First-principles data

According to optB88-vdW//r²SCAN+rVV10, the reaction Mo(CO)6 → MoC6O6(NH2)* (in which the surface's Si-N bond parts, with what it took from the surface in brackets) at a full inhibitor layer of trichloro(propyl)silane (bound by Si(nPr)Cl3 + H* → SiC3H7Cl2* + HCl; 2.6 per nm²) on a-Si3N4 with 4.3 NH2/nm² and 4.3 NH/nm² (1.16 nm² cell) (remark: not checked against measurements; a higher saddle may lie on the way; an unconfirmed saddle; its edge-sharing tetrahedra may be unusually reactive; one patch of a glass that a learned potential made; the slab has a lower form) has a transition-state energy (relative to the separated reactants) of 2.52 eV, an activation barrier (from the adsorbed state) of 3.33 eV and a shift of the transition-state energy by the inhibitor (inhibited less uninhibited surface, each at its best site) of 1.62 eV.
According to r²SCAN, an O atom (bonded to 2 In and 1 Ga; 3.69 Å from the defect) at interstitial H (charge +1; as a hydroxyl; nearest metals Zn at 2.4 Å, Zn at 2.4 Å, In at 2.6 Å, Zn at 2.7 Å and In at 2.9 Å) in amorphous InGaZnO4 (cooled at 3 K/ps) (remark: not checked against measurements; a learned potential made the glass; without the cell's charged background, about 0.2 eV higher per unit of positive charge; with the core hole its sign may differ) has an initial-state O 1s binding-energy shift (relative to its element's mean in the defect-free film) of -0.94 eV and an initial-state O 1s binding-energy shift (relative to the same atom without the defect) of 0.15 eV.
At the r²SCAN+rVV10//rev-vdW-DF2 level, the elementary step CH3CH2CH2* + * → CH3CH2CH* + H* on NiSi2(111) with Si termination (remark: the same calculation in rev-vdW-DF2 missed its lab check) shows an activation barrier from the adsorbed reactant of 1.88 eV.
According to rev-vdW-DF2, the conversion of adsorbed CH3CH(CH3)N and adsorbed oxygen into adsorbed CH3C(CH3)N and adsorbed OH on Cu(111) (remark: this method missed its lab check) has an activation barrier from the separately adsorbed reactants of 0.87 eV.
At the HSE06 level, interstitial H near the interface of Si2N2O on Si(001) (4.5 Å into the amorphous Si2N2O from interface 2, bonded to 1 N at charge +1, bonded to 2 Si at charge -1) (remark: one site in one model; one charge is only metastable; this method missed its lab check; includes rebonding) shows a mass-weighted displacement ΔQ between the charge states (0/-1) of 2.7 amu^½ Å.
According to r²SCAN, V(W) migration in tungsten semicarbide (P-31m, trigonal) (self-diffusion) has a relaxation volume (in the lowest state) of -4.0 Å³ and a relaxation volume (at the transition state) of -3.3 Å³.
At the r²SCAN + T-matrix and Boltzmann transport level, a Ta-for-Si substitution (TaSi) in zinc blende GeSi (ordered model, charge +1, Ta relaxed off the site, like an interstitial beside a vacancy, no free-carrier scattering) (remark: this method missed its lab check on dopants that give free carriers; the real, disordered material conducts heat much less well) shows a lattice thermal conductivity at 300 K (1e17 defects/cm³) of 126 W/(m K), a lattice thermal conductivity at 300 K (1e18 defects/cm³) of 114 W/(m K), a lattice thermal conductivity at 300 K (1e19 defects/cm³) of 71.1 W/(m K) and a lattice thermal conductivity at 300 K (1e20 defects/cm³) of 27.6 W/(m K).
According to r²SCAN, a missing O atom (VO) in hexagonal lanthanum(III) oxide (P-3m1, trigonal) (charge +2, on the O site with 4 La at 2.37 to 2.45 Å) has a Bader charge of O (mean over 5 atoms 4.0 Å from the defect's centre) of -1.36 e and a Bader charge of O (mean over 3 atoms 5.0 Å from the defect's centre) of -1.42 e.
According to RPBE on rescaled PBEsol geometries, the step along [1-10] on the (110) surface of WSi2 (C11b structure, unreconstructed, one layer high, from the vicinal (2 2 -1) surface with terraces 15.6 Å wide, second lowest-energy edge termination in PBEsol at midway chemical potentials, whose least coordinated atom is Si with 5 neighbours, stoichiometric) (remark: such dipoles came out smaller than the few measured ones) has a step dipole moment per period (positive if it lowers the work function) of -0.237 D.
According to optB88-vdW//rev-vdW-DF2, NH3* dissociation to NH2* + H* on CH2CHCHCH2/Ru(0001) with 2.0 CH2CHCHCH2 species/nm² (1.02 nm² cell) (remark: the same calculation in rev-vdW-DF2 missed its lab check on clean surfaces' barriers; any barrier to entering the layer is left out) has an energy of the transition state relative to the gas-phase reactant of 0.33 eV.
At the r²SCAN-D4//ωB97X-D3(BJ) level, the gas-phase dissociative ionization e⁻ + Si(OH)2(OMe)2 → Si(OH)(OMe)2 + OH⁺ + 2 e⁻ (remark: not checked against measurements) shows a thermochemical threshold energy at 0 K of 18.61 eV.
At the r²SCAN with spin–orbit coupling + Boltzmann transport level, Al6Re (Cmcm) (remark: the same calculation in r2SCAN missed its lab check) shows an electron mean free path at 295 K, as ρλ over the phonon-limited resistivity (along a) of 6.03 nm, an electron mean free path at 295 K, as ρλ over the phonon-limited resistivity (along b) of 6.32 nm, an electron mean free path at 295 K, as ρλ over the phonon-limited resistivity (along c) of 4.91 nm, a current-weighted electron mean free path at 295 K (along a) of 6.60 nm, a current-weighted electron mean free path at 295 K (along b) of 7.13 nm and a current-weighted electron mean free path at 295 K (along c) of 5.71 nm.